DFT results

We ran HSE06 on ZnZrSc2(110) surface (space group P4/mmm) (t_film = 4.5 Å) and found that its E_vac − EF is 3.39 eV.
We ran GGA-PBEsol on Ba6PN2(010) surface (space group C2/m) (t_film = 8.2 Å) and found that its E_vac − EF is 2.16 eV.
We ran HSE06 on a film, in (110) orientation, of NiRh2Cs2S4 (slab thickness of about 8 Å, indexed in the ordered cell, S atoms nearest the surface replaced with Se) and found that its E_vac − EF is 3.81 eV.
When PbTe2(100) surface (space group I4/mcm) (t_film = 10.3 Å) is calculated with MS1, the E_vac − EF is 4.69 eV.
When the (001) surface of La2In (space group Pnma) (9.8 Å film) is calculated with HSE06, the E_vac − EF is 3.26 eV.
When the (10-10) surface of Mg2HfPt3 (space group P-3m1) (7.9 Å film) is calculated with rev-vdW-DF2, the E_vac − EF is 4.07 eV.
We ran r²SCAN on the (100) surface of SrAgGe3 (space group I4mm) (4.5 Å film) (remark: doubtful) and found that its E_vac − EF is 4.16 eV.
When ZnIrMnTi(110) surface (space group F-43m) (t_film = 6.3 Å) is calculated with r2SCAN+rVV10 (remark: doubtful), the E_vac − EF is 4.68 eV.